Computed values

Formula & Space group & System & Theory & Remark & Result & experiment \\
\hline
AgNCO & R$\bar{3}$ & - & GW (G0W0 from r2SCAN) & - & calculated widest gap near the Fermi level 4.908 eV; calculated gap between filled and empty levels 4.908 eV & - \\
Mg$_2$Cd$_2$ZnTe$_5$ & Cm & neutral magnesium-on-zinc antisite defect, cell size N$_{atoms}$ = 40 & HSE06 & - & calculated widest gap near the Fermi level 2.112 eV; calculated gap between filled and empty levels 2.112 eV & - \\
BaPbHgO2Br2 & Cm & - & r2SCAN+rVV10 & - & calculated widest gap near the Fermi level 3.113 eV; calculated gap between filled and empty levels 3.113 eV & - \\
Na$_2$AgP & Cmcm & - & HSE06 & - & calculated widest gap near the Fermi level 1.279 eV; calculated gap between filled and empty levels 1.279 eV & - \\
SrLa$_2$SnO$_6$ & R3 & - & HSE06 & - & calculated widest gap near the Fermi level 5.108 eV; calculated gap between filled and empty levels 5.108 eV & - \\
triclinic LiHAlPO5 & P-1 & - & LDA & - & calculated widest gap near the Fermi level 5.837 eV; calculated gap between filled and empty levels 5.837 eV & - \\
CsRbBr$_2$F$_2$ & I4mm & - & DD-r2SCANH & - & calculated widest gap near the Fermi level 5.803 eV; calculated gap between filled and empty levels 5.803 eV & - \\
silver tetraiodozincate & Pmn2$_1$ & gallium-on-zinc substitution, 1/4 substitution & PBEsol & doubtful & calculated widest gap near the Fermi level 0.905 eV & - \\
Zn$_3$Ga$_2$Si$_3$N$_8$ & Cmm2 & neutral zinc-on-gallium antisite defect (next to 2 N), cell size N$_{atoms}$ = 32 & PBEsol+U & doubtful & calculated widest gap near the Fermi level 0.788 eV & - \\
germanium disulfide & Fdd2 & - & B3LYP & - & calculated widest gap near the Fermi level 3.883 eV; calculated gap between filled and empty levels 3.883 eV & GeS2 (amorphous): optical gap 3.15 eV \\
SnI2 & C2/m & Te substituting for I (site 2 of 3), 1 in 18 & HSE06 & - & calculated widest gap near the Fermi level 1.303 eV; calculated gap between filled and empty levels 0.000 eV; net spin moment of the cell 1 μB; largest spin moment on one atom 0.384 μB & undoped SnI2 (C2/m): band gap 2.4 eV \\
O1-nickel dioxide & P$\bar{3}$m1 & bromine-on-oxygen substitution, 16.7% Br doping & rev-vdW-DF2 & - & calculated widest gap near the Fermi level 0.330 eV; calculated gap between filled and empty levels 0.000 eV & - \\
Pb$_3$SnS$_4$ & R$\bar{3}$m & neutral tin-on-lead antisite defect (site 1 of 2), cell size N$_{atoms}$ = 32 & LDA & - & calculated widest gap near the Fermi level 0.240 eV; calculated gap between filled and empty levels 0.240 eV & - \\
Ag$_2$ZnSiTe$_4$ & I$\bar{4}$2m & antimony-on-silicon substitution, 1/5 substitution & DD-RSH-CAM & doubtful & calculated widest gap near the Fermi level 0.585 eV; net spin moment of the cell 1 μB & - \\
RhSnS & P$\bar{1}$ & - & PBEsol & - & calculated widest gap near the Fermi level 0.247 eV; calculated gap between filled and empty levels 0.247 eV & - \\
SbS$_2$ & C2/m & - & rVV10 & - & calculated widest gap near the Fermi level 0.967 eV; calculated gap between filled and empty levels 0.967 eV & - \\
K$_2$CdGeO$_4$ & I$\bar{4}$ & gallium-on-germanium substitution, 1/4 substitution & DD-RSH-CAM & - & calculated widest gap near the Fermi level 3.326 eV; calculated gap between filled and empty levels 1.979 eV; net spin moment of the cell 1 μB; largest spin moment on one atom 0.256 μB & - \\
AlPSiS & - & neutral silicon-on-aluminum antisite defect in a sheet, cell size N$_{atoms}$ = 48 & r2SCAN & - & calculated widest gap near the Fermi level 2.067 eV; calculated gap between filled and empty levels 0.000 eV & - \\
melilite-type Ba$_2$FeGe$_2$O$_7$ & - & - & r2SCAN+rVV10 & - & calculated widest gap near the Fermi level 1.476 eV; calculated gap between filled and empty levels 0.452 eV & - \\
orthorhombic perovskite lanthanum indate & - & phosphorus-on-oxygen substitution (4-fold site), 1/24 substitution & HSE06 & - & calculated widest gap near the Fermi level 1.687 eV; calculated gap between filled and empty levels 1.687 eV; net spin moment of the cell 1 μB; largest spin moment on one atom 0.478 μB & - \\
beta-calcium tetraborate & - & - & PBEsol+D3 & - & calculated widest gap near the Fermi level 6.342 eV; calculated gap between filled and empty levels 6.342 eV & - \\
MoSSe & - & 2D form & HSE06 & - & calculated widest gap near the Fermi level 2.123 eV; calculated gap between filled and empty levels 2.123 eV & - \\
Ba2Ag2AsSb & P-6m2 & Si substituting for As, 1 in 4 & HSE06 & - & calculated widest gap near the Fermi level 0.423 eV; calculated gap between filled and empty levels 0.000 eV & - \\
rutile germanium dioxide & P4$_2$/mnm & lithium-on-germanium substitution, 1/8 substitution & DD-RSH-CAM & - & calculated widest gap near the Fermi level 1.783 eV; calculated gap between filled and empty levels 0.000 eV; net spin moment of the cell 3 μB; largest spin moment on one atom 0.628 μB & undoped GeO2 (rutile, P42/mnm): band gap 4.68 eV \\